Er₂OBr₃ (C2/m) by r2SCAN+rVV10 → volume 24 Å^3/atom
RbTl₂HCl₄ (Fmm2) by r2SCAN+rVV10 → volume 32 Å^3/atom